DFT results

Formula & Symmetry & System & Theory & Remark & Result \\
\hline
RaMgPH & P3m1 & - & SOGGA & - & volume 21 Å³ per atom \\
Ba$_{2}$IrBiO$_{6}$ & P-1 & - & DFT (r2SCAN) & doubtful & density of states within about 0.4 eV of the Fermi level 0.302 states/eV per atom; spin polarisation near the Fermi level -84.99 %; shear modulus (Hill average) 39.64 GPa; Young's modulus (Hill average) 108.5 GPa; largest spin moment on one atom 0.994 μB; Poisson's ratio (Hill average) 0.369 \\
HfTiInN & P-3m1 & neutral N-site vacancy (next to 6 Ti), calculated in a cell of 32 atoms & DFT (PBEsol) & - & density of states within about 0.4 eV of the Fermi level 0.534 states/eV per atom \\
CaNi$_{4}$O$_{8}$ & R-3m & P replacing O (site 2 of 2), with 12.5% phosphorus & N12-SX & - & net spin moment of the cell 1 μB \\
Pt$_{7}$Cu$_{2}$ & P-31m & - & DFT (PBEsol) & - & formation energy -0.1 eV per atom \\
Y$_{2}$Co$_{3}$Ge & R-3m & - & HSEsol+SOC & - & density of states within about 0.4 eV of the Fermi level 0.481 states/eV per atom \\
La3IrPt2 & C2/m & (100) surface, 13.7 Å film & DFT (PBEsol) & - & density of states within about 0.2 eV of the Fermi level 0.643 states/eV per atom \\
BaSc$_{2}$O$_{4}$ & Cmcm & N replacing O (next to 3 Sc), 1 out of 24 & DFT (PBEsol) & doubtful & theoretical widest gap near the Fermi level 1.318 eV \\
chalcopyrite BeGeAs$_{2}$ & - & (110)-oriented surface, 15.3 Å slab & DFT (r2SCAN) & - & ionization potential 5.2 eV \\
ScPdGa & P-62m & (10-10)-oriented surface, 6.3 Å slab & DFT (PBEsol) & - & work function 3.8 eV \\
BaRhPd$_{2}$Ga$_{4}$ & R-3m & (11-20)-oriented surface, 8.5 Å slab & DFT (PBEsol) & - & theoretical band gap 0.0 eV \\
ScGaN$_{2}$ & R-3m & (10-10)-oriented surface, 4.5 Å slab & sX-LDA & - & theoretical band gap 0.5 eV \\
AlGaTiO$_{5}$ & Cmc2$_{1}$ & - & MACE-MPA-0 (machine-learned potential) & - & transverse speed of sound in a polycrystal 4.106 km/s; elastic Debye temperature 614.2 K \\
Cr$_{3}$CN & Cmcm & - & PET-OMat-S (machine-learned potential) & - & volume 9 Å³ per atom \\
matlockite-type CeOCl & - & neutral Li in an interstitial position, calculated in a cell of 24 atoms & hybrid DFT (HSE06) & - & net spin moment of the cell 8.702 μB; largest spin moment on one atom 1.027 μB \\
ZrTi7O4 & P3m1 & - & SevenNet-l3i5 (machine-learned potential) & - & formation energy -1.8 eV per atom \\
PtNiSi & P4/nmm & - & r²SCAN+SOC & - & density of states within about 0.4 eV of the Fermi level 0.165 states/eV per atom \\
MgZr$_{3}$Sc$_{3}$Sn & Pm & - & DFT (PBEsol) & - & longitudinal speed of sound in a polycrystal 5.042 km/s; transverse speed of sound in a polycrystal 2.784 km/s; elastic Debye temperature 330.0 K \\
TaRu$_{3}$ & P6$_{3}$/mmc & (0001)-oriented surface, 8.7 Å slab & hybrid DFT (HSE06) & - & theoretical band gap 0.0 eV \\
Nb$_{8}$Ni & I4/mmm & (100)-oriented surface, 9.6 Å slab & BEEF-vdW & - & work function 3.9 eV \\
HfS & I41md & (110) surface, 8.3 Å film & hybrid DFT (HSE06) & - & electron affinity 2.6 eV \\
V2MoMn & F-43m & (110) surface, 8.3 Å film & DFT (PBEsol) & - & density of states within about 0.2 eV of the Fermi level 1.070 states/eV per atom \\
CuPbAsO$_{4}$ & P-1 & - & HLE16 & - & theoretical smallest direct gap 2.874 eV \\
KLiZnTe$_{2}$ & I-4m2 & (100)-oriented surface, 17.3 Å slab & DFT (r2SCAN) & - & surface energy 0.4 J/m² \\
TbPo & Fm-3m & (110)-oriented surface, 9.0 Å slab & DFT (PBEsol) & - & work function 3.1 eV \\
In3Al3P5Sb & Pm & Ru substituting for In (next to 4 P), 1 in 6 & DFT (r2SCAN) & doubtful: the moment doesn't fit the electron count, so bands are partly filled on this k-mesh & net spin moment of the cell 1.222 μB; largest spin moment on one atom 0.663 μB \\
Zn$_{6}$STe$_{5}$ & Pm & Al replacing Zn (site 5 of 6), 1 out of 12 & vdW-DF-cx & doubtful: it includes the strain energy of another functional's geometry & substitution energy 1.0 eV \\
Hf$_{3}$Zn$_{2}$In & - & (101)-cut slab, t$_{film}$ ≈ 12 Å, surface ∥ parent {301}_tet, Ag replacing the outermost Zn & DFT (PBEsol) & - & density of states within about 0.2 eV of the Fermi level 0.964 states/eV per atom \\
PdCu$_{2}$Sn$_{2}$ & P-6m2 & Pt replacing Pd, 1 out of 6 & DFT (LDA) & doubtful: it includes the strain energy of another functional's geometry & substitution energy 0.1 eV \\
Ba3ZrTa2O9 & P4/mmm & neutral Ba vacancy (site 1 of 2), 30-atom cell & WC & - & density of states within about 0.4 eV of the Fermi level 0.169 states/eV per atom \\
W & Im-3m & Pt at a substitutional site, 1 out of 32 & DFT (r2SCAN) & - & density of states within about 0.4 eV of the Fermi level 0.487 states/eV per atom \\
CaZnSn & F-43m & - & DFT (LDA) & - & density of states within about 0.4 eV of the Fermi level 0.128 states/eV per atom \\